* orthorhombic TiCuGe [Pnma]: DFT-r2SCAN ρ(300 K) 57 μΩ·cm
* orthorhombic Hf3C2N [Immm]: DFT-r2SCAN ρ(300 K) 11 μΩ·cm
* L10 MnIr [P4/mmm]: DFT-PBEsol ρ(300 K) 9 μΩ·cm
* cubic Sr2Ir [Fm-3m]: PBEsol + SOC ρ(300 K) 38 μΩ·cm
* NiAs-type chromium monotelluride: DFT-PBEsol ρ(300 K) 34 μΩ·cm [measured: resistivity = 500 μΩ cm (B8_1 (NiAs type), 298 K)]
* CaScPt2 [P4/mmm]: PBEsol + SOC ρ(300 K) 9 μΩ·cm
* LaMg4Cu [P-62m]: DFT-r2SCAN ρ(300 K) 38 μΩ·cm
* rocksalt yttrium monosulfide: DFT-r2SCAN ρ(300 K) 24 μΩ·cm
* orthorhombic SrPdCd2 [Cmcm]: DFT-r2SCAN ρ(300 K) 22 μΩ·cm
* L12 ZrPt3 [Pm-3m]: DFT-r2SCAN ρ(300 K) 11 μΩ·cm
* ZrPtCu4 [F-43m]: PBEsol + SOC ρ(300 K) 30 μΩ·cm
* Sc5Sb4Te [I4/m]: PBEsol + SOC ρ(300 K) 19 μΩ·cm
* tetragonal LaAu3In4 [P4/mmm]: DFT-r2SCAN ρ(300 K) 21 μΩ·cm
* tetragonal Co2FeSi [P4/mmm]: DFT-PBEsol ρ(300 K) 13 μΩ·cm
* rhombohedral Y2Rh3Ga [R-3m]: DFT-r2SCAN ρ(300 K) 26 μΩ·cm
* ErPdIn [P-62m]: DFT-r2SCAN ρ(300 K) 48 μΩ·cm